Calculated properties

At the WC level, Ba2GeO4 [I4/mmm] (remark: doubtful: it includes the strain energy of another functional's geometry) shows a formation energy of -2.50 eV/atom. At the r²SCAN level, Ba2SrRuSb2O6 [P-3m1] shows a formation energy of -1.91 eV/atom. At the rVV10 level, B5P2AsSb2 [C2] (remark: doubtful: it includes the strain energy of another functional's geometry) shows a formation energy of 0.06 eV/atom. At the HSE06 level, Hf4Ta4GaSi3 [P2] shows a formation energy of -0.65 eV/atom. At the rev-vdW-DF2 level, SnV2S6 [C2/m] shows a formation energy of -0.79 eV/atom. At the SOGGA level, Fe4Co3PtNi2 [P4mm] (remark: doubtful: it includes the strain energy of another functional's geometry) shows a formation energy of 0.00 eV/atom. At the SevenNet-l3i5 (machine-learned potential) level, PuOF [P4/nmm] shows a formation energy of -3.48 eV/atom. According to PET-MAD-S 1.6 (machine-learned potential), TiAuAl [I4mm] has a formation energy of -0.42 eV/atom. According to vdW-DF-cx, FrInO2 [I-42d] (remark: doubtful: it includes the strain energy of another functional's geometry) has a formation energy of -1.55 eV/atom. According to HSE06, Zn6Se5Te [P31m] has a formation energy of -0.81 eV/atom. According to MS-PBEl, WRhPt [I4mm] (remark: doubtful: it includes the strain energy of another functional's geometry) has a formation energy of -0.27 eV/atom. According to r²SCAN, Ba2N2F [C2/c] has a formation energy of -1.71 eV/atom. According to PET-MAD-S 1.6 (machine-learned potential), TiOsRuSi [F-43m] has a formation energy of -0.85 eV/atom. At the HSE06 level, Ag2CdGeS4 [Pna21] shows a formation energy of -0.46 eV/atom. According to rev-vdW-DF2, NbCr2SeS5 [Cm] has a formation energy of -0.83 eV/atom. According to HSE06, ordered SiSe0.25S0.75 [P1] (remark: doubtful: it includes the strain energy of another functional's geometry) has a formation energy of -0.43 eV/atom. At the r²SCAN level, Pt2Ag3 [R-3m] shows a formation energy of -0.07 eV/atom. At the HSE06 level, WTiSiC3 [P3m1] (remark: doubtful: it includes the strain energy of another functional's geometry) shows a formation energy of 0.12 eV/atom. According to HSE06, CPb3 [Pmmn] (remark: doubtful: it includes the strain energy of another functional's geometry) has a formation energy of 0.91 eV/atom. At the PET-OMat-S (machine-learned potential) level, BeZnTeS [Cm] shows a formation energy of -0.58 eV/atom. According to HSE06, Zn4CdS4Se [I-4] has a formation energy of -0.88 eV/atom. According to r²SCAN, TaPt2Pd [Pmmn] has a formation energy of -0.73 eV/atom. At the PET-OMat-S+D3(BJ) (machine-learned potential) level, In2Al2BP5 [Cm] shows a formation energy of -0.25 eV/atom. At the PBEsol level, La8As4SbP3 [I4/mmm] shows a formation energy of -1.49 eV/atom. According to r2SCAN+rVV10, Ta4Ir5Zn [P4/mmm] (remark: doubtful: it includes the strain energy of another functional's geometry) has a formation energy of -0.58 eV/atom. According to GAM, Cu2GeS2Se [Imm2] (remark: doubtful: it includes the strain energy of another functional's geometry) has a formation energy of -0.19 eV/atom. According to r²SCAN, Cu2HgSnSe2S2 [Fmm2] has a formation energy of -0.36 eV/atom. According to r2SCAN+D3(BJ)-ATM, HfTi2Sb [Cmcm] has a formation energy of -0.48 eV/atom. At the PBEsol level, PbGa2O4 [Fd-3m] shows a formation energy of -1.59 eV/atom. According to BEEF-vdW, YFeSi [P4/nmm] (remark: doubtful: it includes the strain energy of another functional's geometry) has a formation energy of -0.60 eV/atom. At the r²SCAN level, Cd4ZnHgSe5Te [Cm] shows a formation energy of -0.64 eV/atom. According to SevenNet-l3i5 (machine-learned potential), triclinic BiNbO4 has a formation energy of -2.05 eV/atom.